Task: estimate the PBE+D3(BJ) result for an isolated sheet of MgO₄Sn₃ (-0.75% biaxial strain in its plane) (remark: doubtful).
Answer: electron affinity (EA) 2.05 eV

Q: What does PBE0@PBE give for an isolated sheet of PbTe₂Zn (+1% biaxial strain in its plane)?
A: The electron affinity (EA) is 3.99 eV.

Task: estimate the HSE06@PBE result for a sheet of GaSe.
Answer: electron affinity (EA) 3.69 eV

Task: estimate the PBE result for an isolated sheet of BiSbTe₃ (+3% biaxial strain in its plane).
Answer: electron affinity (EA) 4.85 eV

Q: What does HSE06@PBE give for a sheet of CdZnCl4 (+2% biaxial strain in its plane)?
A: The electron affinity (EA) is 3.73 eV.

Task: estimate the PBE result for an isolated sheet of ClGa₂N.
Answer: electron affinity (EA) 3.57 eV

Task: estimate the HSE06@PBE result for a sheet of WMoS4 (-1% biaxial strain in its plane).
Answer: electron affinity (EA) 3.61 eV

Task: estimate the AM05 result for an isolated sheet of GaSbTe₃ (on the lattice of InSbTe3) (remark: doubtful).
Answer: electron affinity (EA) 4.75 eV

Q: What does r2SCAN give for an isolated sheet of BiNbO₆Sn₂?
A: The electron affinity (EA) is 2.77 eV.

Task: estimate the r2SCAN result for an isolated sheet of ordered In₀.₅Ga₀.₅Se (+1.5% biaxial strain in its plane) (remark: doubtful).
Answer: electron affinity (EA) 4.39 eV

Q: What does HSE06@PBE give for an isolated sheet of S₃Sb₂ (+0.8% biaxial strain in its plane)?
A: The electron affinity (EA) is 4.26 eV.

Task: estimate the LDA result for an isolated sheet of AsMn₂PS₆ (remark: doubtful).
Answer: electron affinity (EA) 4.96 eV

Q: What does PBE give for an isolated sheet of CrGeTe₃?
A: The electron affinity (EA) is 4.59 eV.

Q: What does PBEsol give for an isolated sheet of MoSe₂ (+1% biaxial strain in its plane)?
A: The electron affinity (EA) is 3.93 eV.

Q: What does r2SCAN give for an isolated sheet of ordered Hf₀.₈Ti₀.₂Se₂ (-1% biaxial strain in its plane)?
A: The electron affinity (EA) is 5.32 eV.

Task: estimate the PBE+D3 result for an isolated sheet of ordered Ge₀.₂₅Sn₀.₇₅O (remark: doubtful).
Answer: electron affinity (EA) 2.48 eV